Computed values

cubic CoSi2(110)/1T'-MoTe2(001)
functional: r²SCAN+rVV10
work of separation: 0.667 J/m²
shortest distance across: 2.52 Å
contact potential: 0.339 eV

P42/mnm TiO2(100) on R-3c LaAlO3(11-20)
functional: r²SCAN+rVV10
work of separation: 2.39 J/m²
shortest distance across: 1.85 Å
interface dipole: 0.791 eV

orthorhombic Ca2SnO4(111)/tetragonal GeO2(101), lattice match 2
functional: r²SCAN+rVV10
work of separation: 1.58 J/m²
shortest distance across: 1.76 Å
interface dipole: -2.47 eV

rock-salt KI(100)/monoclinic BiVO4(010)
functional: r²SCAN+rVV10
work of separation: 0.519 J/m²
shortest distance across: 2.77 Å
interface dipole: -1.03 eV

hexagonal NbAu2(11-20)/fcc Au(100)
functional: r²SCAN+rVV10
work of separation: 3.08 J/m²
shortest distance across: 2.64 Å
contact potential: -0.131 eV

I-4 Ni3P(100) on P-4m2 AlInP2(100) [zincblende (110)]
functional: r²SCAN+rVV10
remark: this method failed a lab check: work of separation
work of separation: 1.97 J/m²

cubic ZrRu(110)/cubic TaN(100)
functional: r²SCAN+rVV10
work of separation: 3.59 J/m²
shortest distance across: 2.39 Å
contact potential: 1.24 eV

orthorhombic TiSi(210)/tetragonal AgYTe2(001)
functional: r²SCAN+rVV10
remark: this method failed a lab check: work of separation
work of separation: 0.920 J/m²

P4132 Ta3Al2C(100) on R-3m RbSmS2(0001)
functional: r²SCAN+rVV10
remark: this method failed a lab check: work of separation
work of separation: 0.562 J/m²

c-BN(100)/cubic SrO(100)
functional: r²SCAN+rVV10
work of separation: 3.77 J/m²
shortest distance across: 1.46 Å
interface dipole: 4.60 eV

cuprite Cu2O(111)/orthorhombic Zn2SnO4(101) [spinel (111)], lattice match 2
functional: r²SCAN+rVV10
work of separation: 1.56 J/m²
shortest distance across: 1.93 Å
interface dipole: 1.23 eV

W(110)/Ti2N(111) (anti-rutile type)
functional: r²SCAN+rVV10
work of separation: 3.93 J/m²
work of adhesion (at most twice the metal's surface energy): 3.93 J/m²
contact angle: 89.7 degrees
spacing: 2.06 Å